Calculated properties

Q: What does DD-PBE0 give for F_O in amorphous In-Zn oxide (In:Zn = 5:1) (at an O site originally bonded to Zn at 2.04 Å, In at 2.27 Å, In at 2.32 Å, In at 2.43 Å, In at 2.53 Å, Fermi level at the conduction band minimum, against ½F2 and ½O2) (remark: a learned potential made the glass; not checked against measurements; one site in one model)?
A: The E_f (q = +1) is -1.48 eV and the E_f (q = -1) is 0.29 eV.

Task: estimate the PBEsol on r2SCAN+rVV10 geometries result for an orthorhombic (Pca2_1) Hf0.5Zr0.5O2(001) ferroelectric capacitor with N-terminated VN(111) electrodes at zero bias (cation-ordered monodomain film of 8 cation layers, rocksalt VN electrodes strained to the film lattice, sharp interfaces, P relative to cubic fluorite) (remark: the same calculation in r2SCAN+rVV10 missed its lab check; an electrode reconstructed; sensitive to spin; includes any change in the interface's bonding).
Answer: ferroelectric modulation of the electron barrier height (polarisation away from minus towards the electrode) -0.96 eV

Task: estimate the ωB97X-D3(BJ) result for gaseous SbHCl2⁺ (doublet, rearranged, cation of: dichlorohydridoantimony).
Answer: minimum Hirshfeld spin population on any Cl atom 0.03 and max. Hirshfeld spin on any one Cl atom 0.10

Q: What does DFT-LDA give for a 3-layer stack of MoSi2N4 in AbBcBbA CaAbAaC AbBcBbA stacking (sites lettered from the bottom, anions in capitals) (remark: not checked against measurements)?
A: The valence band edge referenced to the upper vacuum level is -5.388 eV and the conduction band minimum relative to the top vacuum level is -3.813 eV.

Q: What does PBEsol ΔSCF on r2SCAN+rVV10 geometries give for a surface Si atom (bonded to F and 3 Si; 1.5 Å below the surface's top heavy atom; one of 8 alike) of Si(100)-(2×1):F with F–Si–Si–F dimers?
A: The binding energy E_b of the silicon 2p3/2 level with respect to the vacuum level on a scale anchored to one measured peak is 106.62 eV and the E_B(Si 2p3/2) − E_B(substrate Si 2p3/2) is 0.99 eV.

Task: estimate the r2SCAN on HSE06 geometries result for the Si(Ga)-Zn(Ga) associate in InGaZnO4 (P2/m, #10) (Ga and Zn ordered in rows, charge +1, spin 1/2, about C1 symmetry, nucleus: Zn with 4 O at 1.94 to 1.99 Å, 2.5 Å from the atom with the most spin).
Answer: zinc-67 nuclear quadrupole coupling constant (NQCC) -7.44 MHz and site spin magnetisation (Voronoi-cell integration) 0.028 electrons

Task: estimate the RPBE on rescaled r2SCAN geometries result for an additional H atom in a-Ti42Si8N50 (average over simulation cells, lowest-energy site half occupied, in equilibrium with H2 treated as an ideal gas) (remark: not checked against measurements; the glass itself settled at a site, which makes this unsure; a learned potential made the glass).
Answer: common logarithm of the gas pressure p (bar) at 25 °C -6.2, common logarithm of the gas pressure p (bar) at 100 °C -3.6 and common logarithm of the gas pressure p (bar) at 400 °C 1.1

Task: estimate the RPBE-D3//r2SCAN+rVV10 result for CH2 adsorbed on amorphous HfO2 with 6.7 OH per nm² (coverage 0.84 per nm², reacted: CH3 (with H from the surface, on O)) (remark: not checked against measurements; one small patch, and a learned potential made the glass; other products may be lower).
Answer: reactive chemisorption energy, gas-phase reference (negative = exothermic) -3.91 eV